r²SCAN, from the Fermi surface run on cubic LiTi₃Pd₂O (space group Fd-3m) finished: mean plasma frequency = 1.82 eV
DFT (r2SCAN) run on monoclinic CdZnAs₄ (space group P2₁/c), (010) surface finished: surface energy = 0.52 J/m2
DFT (r2SCAN) run on orthorhombic MgIn₅Ga (space group Pbcm) finished: ratio of the second-greatest to the greatest of the three principal plasma energies = 0.97, share of sunlight that a flat surface absorbs = 11 %, transmittance of daylight through a film 10 nm thick = 14 %, plasmonic quality −ε1/ε2 at 633 nm = 2.41, reflectance at 633 nm = 89 %, contrast of the reflectance between polarisations at 633 nm = 3 points
r²SCAN+U run on tetragonal WMoO₄ (space group P-42₁m) finished: calculated least direct gap = 1.59 eV
DFT (r2SCAN) run on rhombohedral BaNiO₃ (space group R-3m), (01-18) surface, no spin finished: surface energy = 1.28 J/m2
DFT (r2SCAN) run on BaSrLa2Sc2HfRu2As2O8 (space group I4mm), (001) surface finished: surface energy = 0.98 J/m2
r²SCAN+rVV10 run on monoclinic GaAl(H₂S)BrCl₅·H₂O (space group P2₁) finished: volume = 20.9 Å³/atom
the Bethe-Salpeter equation for an X-ray absorption spectrum (on r²SCAN's bands) run on orthorhombic RuNOF₃ (space group Aea2) finished: cross-section at the first peak of the O K edge by the Bethe-Salpeter equation = 7.14 Mb